1. rhombohedral InN5Sc3Y [R3m], under +0.75% shear between [1-100] and [0001]: AM05 computed lowest direct band-gap energy E_dir 1.199 eV
2. monoclinic ordered GeS0.25Te0.75 [Pm]: DFT-HSE06 (remark: doubtful) computed lowest direct band-gap energy E_dir 0.418 eV